RbFeF6 (space group R-3) by HSE06 → total magnetic moment per atom 0.38 μB per atom
InH3 (space group R-3c), at 10 GPa by LDA → density of electronic states g(E) within roughly 0.2 eV on either side of the Fermi level 0.060 states/eV per atom
Mo3Rh (space group Pm-3n) by r2SCAN → unit-cell parameter a 4.960 angstrom, crystallographic density Dx 10.63 g/cc, mean nearest-neighbour distance 2.553 angstrom, shortest center-to-vertex distance in the Rh coordination polyhedron 2.773 angstrom, largest Rh–ligand distance in the first coordination shell 2.773 angstrom
inverse Heusler Mn2FeGa (space group F-43m) by mBEEF (remark: doubtful) → heat of formation 0.04 eV/atom